Simulation summary

* Ga7PAs6 in I-4m2: r²SCAN formation energy -0.46 eV per atom
* Ni2CuAl3 in #65: r2SCAN+rVV10 formation energy -0.54 eV per atom
* LaNiGa3 in I-4m2: LDA formation energy -0.57 eV per atom
* Mg3HgZn2S2Se4 in #1: LDA formation energy -0.93 eV per atom
* CrPtS2 in #166: HSE06 (remark: doubtful: it relaxed to a cell whose proportions differ from the given one's by over 8%) formation energy -0.60 eV per atom
* MgTlInCl4 in #8: PET-OMat-S (machine-learned potential) formation energy -1.47 eV per atom
* MgRuPb2O6 in #12: HSE06 (remark: doubtful) formation energy -1.27 eV per atom
* SrTa2O6 in #123: MACE-MPA-0 (machine-learned potential) formation energy -3.18 eV per atom
* HgSnSe in #156: r²SCAN formation energy -0.23 eV per atom
* Cu2GaBSe4 in #82: r²SCAN formation energy -0.37 eV per atom
* LiIrS2 in #156: PET-OMat-S (machine-learned potential) formation energy -0.70 eV per atom
* Ag4RhNi in #97: PBEsol formation energy 0.32 eV per atom
* MgZr2C in #166: PBEsol formation energy -0.54 eV per atom
* Ta3Sn in #123: AM05 formation energy -0.03 eV per atom
* Zr2PdGe in #123: HSE06 (remark: doubtful: it includes the strain energy of another functional's geometry) formation energy -0.62 eV per atom
* In4AlAs4Sb in R3m: r²SCAN formation energy -0.36 eV per atom